{"compound": "titanium at the Σ11 (332)[1-10] symmetric tilt boundary of body-centered cubic Mo", "system": "solute at the most compressed Mo site of the GB, 1 atom per 0.93 nm²", "method": "r2SCAN meta-GGA", "remark": "this method missed its lab check", "segregation energy from substitutional solution in bulk molybdenum (negative when the solute is bound) [eV]": 0.20}
{"compound": "bare Al(111) surface", "system": "surface Al atom (bonded to 9 Al, and to C of the adsorbate; 0.2 Å above the adsorbate-free surface's top heavy atom) beside intact adsorbed acetic acid, adsorption density 0.91 nm⁻²", "method": "r²SCAN on r²SCAN+rVV10 geometries", "atoms-in-molecules (AIM) charge on Al in the ground state [e]": 0.67, "Q_Bader of Al (final state, incl. core-hole charge) [e]": -0.69}
{"compound": "amorphous InGaZnO4 (cooled at 270 K/ps)", "system": "In atom (bonded to 4 O; 2.98 Å from the defect) at an O vacancy holding one H (charge -1; as H on metal; the missing O was bonded to 2 In and 2 Ga; nearest metals Ga at 1.8 Å, Ga at 2.3 Å, In at 2.5 Å, Zn at 3.4 Å and In at 3.5 Å)", "method": "r2SCAN meta-GGA", "remark": "such values missed their lab check, which had only other elements; a learned potential made the glass; the structure isn't a minimum in HSE06; it may ionize in a larger cell; metals trap two of the electrons, and in HSE06 such forms are almost never as stable as charge +1; includes a lasting rearrangement of the glass", "¹¹⁵In NQCC (C_Q) [MHz]": 230, "quadrupolar asymmetry": 0.82}
{"compound": "layered hexagonal (held flat) Ga0.75Sc0.25N with B on 12.5% of the cation sites", "system": "stress-free, one quasi-random Ga30Sc12B6N48 cell", "method": "HSE06 on r²SCAN+rVV10 geometries", "remark": "not checked against measurements", "relative energy (wurtzite phase = 0) [meV per formula unit]": 258.4}